DFT results

| compound | space group | case | functional | remark | result |
|---|---|---|---|---|---|
| NiAl (nickel monoaluminide) | Pm-3m | complex of one Al atom on an Ni site and one Ni vacancy | r²SCAN | this method missed its lab check on diffusion in compounds | migration barrier 2.42 eV; Ea of diffusion including the defect formation energy, stoichiometric compound at 300 °C 5.22 eV |
| fcc aluminum | - | vacancy-assisted diffusion of substitutional Cu on Al sites, path: the lowest for long-range travel | GGA-PBEsol | - | migration barrier 0.58 eV |
| NiSi | Pnma | W migration by the vacancy mechanism, on Ni's site, paired with a vacancy of Ni, axes b < a < c | r²SCAN | not checked against measurements; activation energies built on it missed their lab check | activation energy for migration in the [010] direction 2.20 eV; upper bound on the barrier to 3D long-range migration, Em 2.61 eV; peak energy of the highest impurity–vacancy exchange step, measured from the most strongly bound impurity–vacancy pair 2.20 eV |
| Ir (iridium) | Fm-3m | La diffusion via vacancies, substitutional on the Ir site, paired with V_Ir | RPBE on r²SCAN geometries | not checked against measurements | migration barrier in all three dimensions 2.28 eV; peak energy of the highest impurity–vacancy exchange step, measured from the most strongly bound impurity–vacancy pair 2.28 eV |
| HfO2 (hafnium dioxide) | Pca21 | Pd diffusing interstitially, path: the lowest for long-range travel along one line, charge +2 | GGA-PBEsol | not checked against measurements | migration barrier 2.09 eV |
| TiRu | Pm-3m | W diffusion via vacancies, substitutional on the Ti site, paired with V_Ti | PBEsol on r²SCAN geometries | not checked against measurements; activation energies built on it missed their lab check | migration barrier in all three dimensions 3.76 eV; peak energy of the highest impurity–vacancy exchange step, measured from the most strongly bound impurity–vacancy pair 3.76 eV |
| ScAl2 | Fd-3m | complex of one Al atom on an Sc site and one Sc vacancy | GGA-PBEsol | the same calculation in r2SCAN missed its lab check on diffusion in compounds | migration barrier 1.06 eV; Ea of diffusion including the defect formation energy, stoichiometric compound at 300 °C 4.67 eV |
| α-aluminium oxide | R-3c | vacancy-assisted diffusion of substitutional Cl on O sites, path: the lowest for long-range travel within one plane, charge +1 | DD-r²SCAN | not checked against measurements | migration barrier 5.22 eV |
| c-silicon | - | Ge diffusing interstitially, path: the lowest for long-range travel, charge 0 | HSE | - | migration barrier 0.56 eV |
| fcc gold | - | vacancy-assisted diffusion of substitutional vanadium on Au sites, path: the lowest for long-range travel | GGA-PBEsol | - | migration barrier 1.21 eV |
| Cu2Al3 | P-3m1 | Al on Cu's site paired with one Cu vacancy | r²SCAN | this method missed its lab check on diffusion in compounds; a lower path may exist | activation energy for migration within the ab plane 1.02 eV; Q⊥c (formation plus migration), stoichiometric crystal at 300 °C 2.61 eV; Em along c 1.78 eV; defect formation energy plus migration barrier along the c axis, stoichiometric crystal at 300 °C 3.37 eV |
| adsorbed atomic Si on the Si/V-terminated surface of (0001)-oriented C40 VSi2 | - | unreconstructed | RPBE | the same calculation in r2SCAN missed its lab check on pure metals' adatoms; uses lower magnetic states in which it wasn't relaxed; this ideal face wouldn't be stable in equilibrium; the path runs obliquely to this direction | E_mig along the slower of two orthogonal surface directions 0.60 eV; migration energy along the faster of two perpendicular surface directions 0.60 eV |
| TiC (titanium monocarbide) | Fm-3m | Ag diffusing interstitially | RPBE on r²SCAN geometries | not checked against measurements | migration barrier in all three dimensions 3.87 eV; dissolution energy of Ag at the rate-limiting saddle point (reference: bulk silver) 11.26 eV; relative energy of the true interstitial configuration, referenced to the most stable configuration with the atom on a host site 3.26 eV; activation energy for migration as a true interstitial, with no stop on a host atom's site 0.86 eV |
| AlZr | Cmcm | complex of one Al atom on an Zr site and one Zr vacancy | RPBE | the same calculation in r2SCAN missed its lab check on diffusion in compounds; its lowest form is Al vacancy plus 2 × Al on Zr's site; a lower path may exist | b-axis migration barrier 1.88 eV; total diffusion barrier along the b axis including defect formation, at stoichiometry and 300 °C 5.48 eV; saddle-point energy relative to the unreconstructed defect, along b 1.78 eV |
| diffusion of the interstitial O in bulk Al3Sc | - | - | RPBE | the same calculation in r2SCAN missed its lab check | migration energy 0.52 eV |
| Rh | Fm-3m | Re migration by the vacancy mechanism, path: the lowest for long-range travel, on Rh's site, paired with a vacancy of Rh | RPBE | - | migration barrier 2.47 eV |
| TaC (tantalum monocarbide) | Fm-3m | Co diffusion via vacancies, substitutional on the C site, paired with V_C | r²SCAN | not checked against measurements; activation energies built on it missed their lab check | migration barrier in all three dimensions 2.59 eV; peak energy of the highest impurity–vacancy exchange step, measured from the most strongly bound impurity–vacancy pair 1.77 eV |
| diffusion of the Si vacancy in bulk fluorite NiSi2 | - | - | r²SCAN | not checked against measurements | migration energy 1.38 eV |
| RhSi (rhodium silicide) | P213 | Rh monovacancy (V(Rh)) | GGA-PBEsol | the same calculation in r2SCAN missed its lab check on diffusion in compounds | migration barrier 2.87 eV; Ea of diffusion including the defect formation energy, stoichiometric compound at 300 °C 4.18 eV |
| YSi (yttrium monosilicide) | Cmcm | Y monovacancy (V(Y)) | r²SCAN | this method missed its lab check on diffusion in compounds | migration barrier along the a axis 2.16 eV; diffusion activation energy Q along the a axis, defect formation plus migration, stoichiometric composition at 300 °C 4.24 eV; Em along c 2.16 eV; defect formation energy plus migration barrier along the c axis, stoichiometric crystal at 300 °C 4.24 eV |
| Ta | P42/mnm | Co migration by the interstitial mechanism | optB86b-vdW on r²SCAN geometries | not checked against measurements; activation energies built on it missed their lab check | migration barrier in all three dimensions 1.13 eV |
| Mo adatom on Mo/Si-terminated A15 Mo3Si(100) | - | unreconstructed, termination with the lowest surface energy | RPBE | the same calculation in r2SCAN missed its lab check on pure metals' adatoms | migration energy along the faster of two perpendicular surface directions 1.53 eV; activation energy of diffusion, formation plus migration (along the faster of two perpendicular surface axes, stoichiometric crystal at 300 °C) 2.80 eV; E_mig along the slower of two orthogonal surface directions 1.61 eV; activation energy of diffusion, formation plus migration (along the slower of two perpendicular surface axes, stoichiometric crystal at 300 °C) 2.89 eV |
| diffusion of the Si self-interstitial in bulk tetragonal MoSi2 | - | - | RPBE | the same calculation in r2SCAN missed its lab check | migration energy 0.38 eV |
| Al adatom on Al-terminated θ-CuAl2(211) | - | unreconstructed, termination with the lowest surface energy | RPBE | the same calculation in r2SCAN missed its lab check on pure metals' adatoms; this ideal face wouldn't be stable in equilibrium | migration energy barrier in the [-111] direction 0.68 eV; activation energy for diffusion along [-111] (formation + migration), stoichiometric crystal at 300 °C 0.86 eV; diffusion barrier Em perpendicular to [-111] 0.78 eV; sum of formation and migration energies for diffusion across [-111], stoichiometric composition at 300 °C 0.96 eV |